Task: estimate the r²SCAN result for MnFe2Rh (space group I-4m2).
Answer: unscreened Drude plasma energy 3.96 eV, smallest principal Drude plasma energy ħω_p 3.56 eV, energy of the lowest-lying plasmon 11.14 eV, localized surface plasmon resonance quality factor −ε_1/ε_2 at 633 nm 0.02, fraction of incident sunlight absorbed by an opaque specimen 38 % and fraction of daylight transmitted by a 10-nm-thick film 16 %

Q: What does r²SCAN give for Bi6MgNb3O18 (space group P1)?
A: The electron effective mass at 20° from the a axis is 2.2 m0 and the effective electron mass along a direction 20° from [010] is 13 m0.

Q: What does HSE06 give for Rb2BaU2O7 (space group I4/mmm)?
A: The size of the largest magnetic moment inside any uranium atomic sphere is 0.83 Bohr magnetons.

Task: estimate the r²SCAN+U result for Ca8Mn5Ti3O24 (space group P4/mmm).
Answer: electron DOS effective mass 1.2 m0, N_C (300 K) 3.4e+19 cm^-3, energy offset of the next same-spin conduction band 0.21 eV, energy separation to the opposite-spin conduction band minimum 0.00 eV, m_h 1.6 m0 and density-of-states mass m_d* for holes 2.0 m0

Task: estimate the r²SCAN result for post-perovskite NaIrO3.
Answer: V_zz at the Na nucleus 0.42 ×10²¹ V/m², asymmetry parameter of the electric field gradient at Na 0.15, magnitude of e²qQ/h at the Na site 1.05 MHz and max. NQR freq. (Na) 0.526 MHz

Q: What does r²SCAN+rVV10 give for Y6Ge2AsTe3 (space group C2/m)?
A: The enthalpy of formation is -1.6 eV atom⁻¹.

Q: What does r²SCAN give for Sn3PS4F3 (space group R3)?
A: The stiffness matrix element C11 is 12.2 GPa, the stiffness matrix element C12 is 6.7 GPa, the stiffness matrix element C13 is 6.3 GPa, the stiffness matrix element C33 is 37.3 GPa, the stiffness matrix element C44 is 8.6 GPa and the stiffness matrix element C14 is -0.9 GPa.

Task: estimate the r²SCAN result for La2NiRhGe4 (space group Amm2).
Answer: unscreened Drude plasma energy 4.24 eV, smallest principal Drude plasma energy ħω_p 2.72 eV, energy of the lowest-lying plasmon 14.92 eV, fraction of incident sunlight absorbed by an opaque specimen 46 %, fraction of daylight transmitted by a 10-nm-thick film 32 % and energy width ΔE of the hyperbolic window 0.00 eV

Q: What does r²SCAN give for Pd3CuZn (space group Cmcm)?
A: The plasma frequency ω_p is 5.38 eV, the rms band velocity at the Fermi level is 7.31 ×10⁵ m/s, the electrical resistivity times electron MFP is 12.9 ×10⁻¹⁶ Ω m², the min. plasma freq. is 5.02 eV, the maximum plasma frequency is 6.00 eV and the product of resistivity and electron mean free path along the most favourable axis is 10.9 ×10⁻¹⁶ Ω m².

Task: estimate the r²SCAN+rVV10 shifted to the HSE06 gap result for Ba2DyPaS6 (space group P2_1/c).
Answer: index of refraction at 589 nm for light polarized 17° from the c-axis 2.52, principal refractive index at 589 nm (51° from a) 2.53 and refractive index for 589 nm light polarised parallel to the b-axis 2.54

Task: estimate the r²SCAN result for Zr6BP2 (space group P-62m).
Answer: shortest Zr–B bond length 2.52 Å and shortest Zr–P bond length 2.77 Å

Task: estimate the r²SCAN result for Li4YNp3Se8 (space group R-3m).
Answer: electron DOS effective mass 0.39 m0, N_C (300 K) 6e+18 cm^-3, energy offset of the next same-spin conduction band 0.02 eV, energy separation to the opposite-spin conduction band minimum 0.43 eV, m_h 1.5 m0 and density-of-states mass m_d* for holes 2.5 m0

Q: What does r²SCAN give for Sr6Ag3N (space group P2_1/c)?
A: The V_zz at the N nucleus is 0.78 ×10²¹ V/m², the asymmetry parameter of the electric field gradient at N is 0.68, the magnitude of e²qQ/h at the N site is 0.386 MHz and the max. NQR freq. (N) is 0.355 MHz.

Task: estimate the r²SCAN result for Ba3TeO6 (space group R-3).
Answer: m_e* 0.64 m0

Q: What does r²SCAN give for RbTlMgF6 (space group Imma)?
A: The n(Rb 4p) per atom summed over filled states is 6.0, the centroid of the occupied Rb 4p PDOS (E_VBM = 0) is -7.44 eV, the n(Tl 6s) per atom summed over filled states is 0.6, the centroid of the occupied Tl 6s PDOS (E_VBM = 0) is -4.73 eV, the n(Tl 6p) per atom summed over filled states is 0.5 and the centroid of the occupied Tl 6p PDOS (E_VBM = 0) is -2.53 eV.

Q: What does r²SCAN give for Sc2Pd2Ag (space group C2/c)?
A: The average QTAIM atomic volume of Sc is 11.4 Å^3, the average QTAIM atomic volume of Pd is 22.9 Å^3 and the average QTAIM atomic volume of Ag is 22.0 Å^3.